DFT results

crystal	case	functional	remark	result
the aqueous cleavage of the Ta-O bond of TaO(OH)2-OTaO(OH)2 (a cluster model of Ta2O5) by H3PO4	2 further explicit waters, etchant at 1 mol/L, a path on which the metal first binds the new group	ωB97M-V/SMD//B3LYP-D4	this method missed its lab check; a lower path may exist; the metal has fewer neighbors than in many solids, so may react far more easily than its film; the metal may hold too few waters; ωB97M-V's barriers on metals are below measured ones; forms with a further bridge, which can be much lower, were left out	gas-phase electronic part of the Gibbs energy barrier at 25 °C 153.2 kJ/mol; continuum solvation part of the Gibbs energy barrier at 25 °C -85.1 kJ/mol; zero-point part of the Gibbs energy barrier at 25 °C 2.9 kJ/mol; thermal enthalpy part of the Gibbs energy barrier at 25 °C -0.6 kJ/mol; entropic (-TΔS) part of the Gibbs energy barrier at 25 °C -1.1 kJ/mol
Zn-substituted rocksalt MgO (4 Zn_Mg per 16-f.u. cell)	one quasi-random cell, stress-free, space group Fmm2, pseudocubic axes a ≤ b ≤ c	DFT (PBEsol)	the same calculation in PBEsol on the r2SCAN+rVV10 structure missed its lab check	optical permittivity along a 3.60; optical permittivity along b 3.60; optical permittivity along c 3.64
amorphous In-Ga-Zn oxide (In:Ga:Zn = 1:4:1)	O atom (bonded to 1 In and 2 Ga at 1.81 to 2.04 Å), defect-free, quenched sample 5	DFT (r2SCAN)	such values missed their lab check; a learned potential made the glass	quadrupole coupling C_Q of ¹⁷O 4.33 MHz; field-gradient asymmetry η 0.30
Si vacancy with N in place of C beside it near the interface of nitrided SiO2 on the polar faces of 4H-SiC	nitrided SiO2/4H-SiC interface 1 (Si face, (0001)), 3.2 Å into the 4H-SiC	HISS	one site in one model; the defect moves or rebonds away from this site; its rebonding leaves an atom further out short of a bond; a broken-symmetry spin state; not checked against measurements	passivation reaction energy (negative if exothermic) exchanging atoms with N2 molecules and graphite (Fermi level at mid-gap of 4H-SiC) -2.70 eV
Al2O3/Al0.25Ga0.75N(0001)	Al atom (bonded to 4 O at 1.75 to 1.78 Å; 2.2 Å from the defect's centre; 4.4 Å into the amorphous Al2O3 from the interface at the Ga face (0001) of Al0.25Ga0.75N) at interstitial H (charge +1; 4.9 Å into the amorphous Al2O3 from the interface at the N face (000-1) of Al0.25Ga0.75N) in a stack	hybrid DFT (HSE06)	one small model of the interface; the glass has partly ordered	intrinsic-atomic-orbital (IAO) charge of Al (ground state) 1.37 e
single Mn adatom at a densely packed step edge of Ir(100)	-	transition-state theory on r2SCAN+rVV10	this method missed its lab check on barriers	rate per path of descending the step by a hop (25 °C) 7.2e-07 s⁻¹; rate per path of descending the step by a hop (100 °C) 0.0042 s⁻¹; rate per path of descending the step by a hop (250 °C) 84 s⁻¹; rate per path of descending the step by a hop (400 °C) 20000 s⁻¹
amorphous In-Zn mixed oxide with a molar In-to-Zn ratio of 2:1	O atom (bonded to 2 In and 1 Zn; to 2 In and 2 Zn without the defect; 2.56 Å from the defect) at an O vacancy (charge +2; the missing O was bonded to 4 In and 1 Zn; nearest metals Zn at 2.3 Å, In at 2.4 Å, In at 2.4 Å, In at 2.5 Å and In at 2.8 Å)	DFT (r2SCAN)	such values missed their lab check; a learned potential made the glass; includes a lasting rearrangement of the glass	quadrupole coupling C_Q of ¹⁷O 5.61 MHz; field-gradient asymmetry η 0.70
4H-SiC	nearest-neighbor B_C–S_C pair, 4H, charge 0, S = 1/2, hexagonal and quasi-cubic C sites, approx. C1 symmetry	PBEsol on HSE06 geometries	probably depends on the cell's size	net spin on all the B atoms 0.00 electrons; net spin on all the C atoms 0.28 electrons; net spin on all the S atoms 0.02 electrons; net spin on all the Si atoms 0.69 electrons